Task: estimate the r2SCAN meta-GGA result for ZrAuAl2 (space group P4/mmm).
Answer: Fermi-level DOS including spin-orbit effects 0.38 per eV per atom

Task: estimate the r2SCAN meta-GGA result for TaAu (space group P4/nmm).
Answer: Fermi-level DOS including spin-orbit effects 0.73 per eV per atom

Q: What does r2SCAN+rVV10 give for Y8GeTe3S3 (space group R-3m)?
A: The Fermi-level DOS including spin-orbit effects is 0.40 per eV per atom.

Task: estimate the r2SCAN meta-GGA result for Ce2Ir4GeSi3 (space group P-4m2).
Answer: Fermi-level DOS including spin-orbit effects 0.64 per eV per atom

Task: estimate the r2SCAN meta-GGA result for Au4GaGe (space group P2/m).
Answer: Fermi-level DOS including spin-orbit effects 0.31 per eV per atom

Task: estimate the r2SCAN meta-GGA result for ordered Hf0.2Ti0.8Ru (space group P4/mmm).
Answer: Fermi-level DOS including spin-orbit effects 0.22 per eV per atom and cohesion energy calculated with SO coupling 6.34 eV atom⁻¹

Q: What does r2SCAN meta-GGA give for La2Ir3Si5 (space group Ibam)?
A: The Fermi-level DOS including spin-orbit effects is 0.34 per eV per atom and the cohesion energy calculated with SO coupling is 6.02 eV atom⁻¹.

Q: What does r2SCAN meta-GGA give for Hf3Ti3GeSi2 (space group P-62m)?
A: The Fermi-level DOS including spin-orbit effects is 0.46 per eV per atom.